## ordered W0.25Mo0.75 (space group P2/m), -0.75% (001) biaxial strain
DFT-PBEsol results
longest distance from Mo to its first shell of neighbours: 2.736 Å
strain normal to the (001) plane: 0.683 %

## awaruite (Ni3Fe)
DFT-PBE results
remark: doubtful
mean Fermi velocity: 3.164 10⁵ m/s

## AlScO3 (space group R3c), +2% uniaxial deformation along [1-100]
SCAN results
theoretical smallest direct gap: 5.321 eV

## cubic TaC
DFT-r2SCAN results
density of states within about 0.2 eV of the Fermi level: 0.309 states/eV per atom
mean Fermi velocity: 9.842 10⁵ m/s

## MnFeF4 (space group Cmmm)
SevenNet-0 (machine-learned potential) results
bulk modulus: 80 GPa

## ordered Sn0.25Si0.75 (space group Cmcm)
GFN1-xTB (tight binding) results
shear modulus (Hill average): 30.82 GPa
Young's modulus (Hill average): 81.93 GPa
Poisson's ratio (Hill average): 0.329
Vickers hardness (empirical estimate): 4.654 GPa
longitudinal speed of sound in a polycrystal: 5.898 km/s
transverse speed of sound in a polycrystal: 2.977 km/s

## zinc-blende CdSe (space group F-43m), +2.25% shear strain between [001] and [110]
DFT-PBEsol results
energy relative to the unstrained cell: 0.995 meV/atom
shear stress: 0.504 GPa

## ordered PbHf0.5Ti0.5O3 (space group R3m)
DFT-r2SCAN results
theoretical smallest direct gap: 3.096 eV

## Al2AsSb (space group P-4m2), -2% biaxial strain in the (001) plane
DFT-HSE06 results
theoretical band gap: 1.40 eV

## Cd3ZnS2Se2 (space group R3m), +3% biaxial strain in the (11-20) plane
DFT-PBEsol results
remark: doubtful: the gap is so narrow that the bands may be inverted
mean electron effective mass: 0.07 electron masses

## ZnCdGeO4 (space group Pmc21)
DFT-PBEsol results
hole mass (harmonic mean over directions): 1.740 m_e

## ordered Ge0.75Si0.25O2 (space group R-3), +1.6% [1-100] uniaxial strain, lateral dimensions fixed
PBE+D3(BJ) results
mean electron effective mass: 0.19 electron masses